Within DFT-PBEsol, wurtzite AlN with Zn on 8.33% of the cation sites and Sn on 8.33% of the cation sites (stress-free, one quasi-random Al40Zn4Sn4N48 cell, lowest unconstrained path found for polarization reversal in 48 formula units) (remark: not checked against measurements) is found to have an activation barrier for ferroelectric switching of 90.5 meV per formula unit.